amorphous InZnO_x (In/Zn = 2/1), O atom (neighbours Zn at 1.98 Å (which has 4 O), In at 2.11 Å (5 O), Zn at 2.14 Å (4 O), In at 2.19 Å (5 O)), quenched structure 8, no defects, broadening of 1 eV, energy axis shifted so the ZnO peak matches experiment
functional: LAK with a full core hole on r2SCAN geometries
remark: not checked against measurements; a learned potential made the glass
peak cross-section of the O K-edge absorption (1st of 4 peaks): 0.96 Mb
peak cross-section of the O K-edge absorption (2nd of 4 peaks): 0.86 Mb
peak cross-section of the O K-edge absorption (3rd of 4 peaks): 0.60 Mb
peak cross-section of the O K-edge absorption (4th of 4 peaks): 0.31 Mb

amorphous In-Ga-Zn-O (In:Ga:Zn = 2:3:1), O atom (neighbours Ga at 1.90 Å (which has 4 O), Ga at 1.90 Å (4 O), Zn at 2.00 Å (4 O), Zn at 2.15 Å (4 O)), quenched structure 8, no defects, broadening of 1 eV, energy axis shifted so the ZnO peak matches experiment
functional: LAK with a full core hole on r2SCAN geometries
remark: not checked against measurements; a learned potential made the glass
peak cross-section of the O K-edge absorption (1st of 2 peaks): 1.30 Mb
peak cross-section of the O K-edge absorption (2nd of 2 peaks): 0.73 Mb

amorphous In-Ga-Zn-O (In:Ga:Zn = 1:4:1), O atom (neighbours Ga at 1.82 Å (which has 3 O), Ga at 1.84 Å (4 O); 2.78 Å from the defect) at an O vacancy (charge 0; the missing O was bonded to 1 In and 2 Ga; nearest metals Ga at 1.6 Å, Ga at 1.7 Å, In at 2.0 Å, Ga at 3.0 Å and Ga at 3.3 Å), broadened by 1 eV, energy scale aligned to the experimental peak of ZnO
functional: LAK with a full core hole on r2SCAN geometries
remark: not checked against measurements; a learned potential made the glass
peak cross-section of the O K-edge absorption (1st of 5 peaks): 0.62 Mb
peak cross-section of the O K-edge absorption (2nd of 5 peaks): 0.87 Mb
peak cross-section of the O K-edge absorption (3rd of 5 peaks): 1.00 Mb
peak cross-section of the O K-edge absorption (4th of 5 peaks): 0.48 Mb
peak cross-section of the O K-edge absorption (5th of 5 peaks): 0.38 Mb

amorphous In-Ga-Zn-O (In:Ga:Zn = 1:3:6), O atom (neighbours Zn at 1.92 Å (which has 4 O), Zn at 2.03 Å (5 O), Zn at 2.08 Å (4 O), In at 2.24 Å (6 O)), quenched structure 5, no defects, broadening of 1 eV, energy axis shifted so the ZnO peak matches experiment
functional: r2SCAN with a full core hole
remark: not checked against measurements; a learned potential made the glass
peak cross-section of the O K-edge absorption (1st of 2 peaks): 0.98 Mb
peak cross-section of the O K-edge absorption (2nd of 2 peaks): 1.04 Mb

amorphous In-Ga-Zn-O (In:Ga:Zn = 10:1:1), O atom (neighbours Ga at 1.81 Å (which has 4 O), Zn at 1.88 Å (4 O), In at 2.15 Å (5 O); 3.6 Å from the defect) at an O vacancy (charge 0; the missing O was bonded to 2 In and 1 Ga; nearest metals In at 1.7 Å, Ga at 1.8 Å, In at 2.6 Å, Zn at 3.7 Å and Ga at 3.8 Å), broadened by 1 eV, energy scale aligned to the experimental peak of ZnO
functional: LAK with a full core hole on r2SCAN geometries
remark: not checked against measurements; a learned potential made the glass
peak cross-section of the O K-edge absorption (1st of 2 peaks): 1.13 Mb
peak cross-section of the O K-edge absorption (2nd of 2 peaks): 0.70 Mb

amorphous In-Ga-Zn-O (In:Ga:Zn = 1:1:2), O atom (neighbours Ga at 1.83 Å (which has 4 O), Zn at 1.92 Å (4 O), Zn at 1.92 Å (4 O); 3.45 Å from the defect) at an O vacancy (charge +2; the missing O was bonded to 4 Zn; nearest metals Zn at 2.2 Å, Zn at 2.5 Å, Zn at 2.6 Å, Ga at 3.3 Å and Ga at 3.6 Å), broadened by 1 eV, energy scale aligned to the experimental peak of ZnO
functional: r2SCAN with a full core hole
remark: not checked against measurements; a learned potential made the glass
peak cross-section of the O K-edge absorption (1st of 2 peaks): 1.24 Mb
peak cross-section of the O K-edge absorption (2nd of 2 peaks): 0.48 Mb

amorphous Ga-Zn oxide (Ga:Zn = 1:1), O atom (neighbours Ga at 1.80 Å (which has 4 O), Zn at 1.88 Å (4 O), Zn at 2.03 Å (4 O)), defect-free, quenched sample 2, 1 eV broadening, energy scale calibrated to ZnO's measured peak
functional: r2SCAN with a full core hole
remark: not checked against measurements; a learned potential made the glass
peak cross-section of the O K-edge absorption (1st of 3 peaks): 0.82 Mb
peak cross-section of the O K-edge absorption (2nd of 3 peaks): 1.18 Mb
peak cross-section of the O K-edge absorption (3rd of 3 peaks): 0.42 Mb

reduced-density amorphous InGaZnO₄ (ρ = 5.24 g cm⁻³), O atom (neighbours Zn at 1.90 Å (which has 4 O), Zn at 2.02 Å (4 O), In at 2.21 Å (5 O), In at 2.56 Å (6 O)), quench 7, defect-free, rearranged to lower energy, 1 eV broadening, energies calibrated to expt. ZnO peak
functional: r2SCAN with half a core hole
remark: not checked against measurements; a learned potential made the glass
peak cross-section of the O K-edge absorption (1st of 2 peaks): 1.11 Mb
peak cross-section of the O K-edge absorption (2nd of 2 peaks): 0.96 Mb